First-principles data

a-InGaZnO<sub>4</sub> at a low density of 5.24 g/cm³, H atom (neighbours Zn at 1.68 Å (which has 2 O), In at 1.90 Å (4 O); nearest O at 2.78 and 2.80 Å) at an O vacancy holding one H (charge 0; as H on metal; the missing O was bonded to 1 In and 2 Zn; nearest metals Zn at 1.9 Å, In at 2.4 Å, Zn at 2.9 Å, Ga at 3.1 Å and Ga at 3.4 Å) | r²SCAN (remark: a learned potential made the glass; the structure isn't a minimum in HSE06; this form is never the stable one in HSE06) | s-channel spin population in the atom's projector augmented-wave sphere 0.012 electrons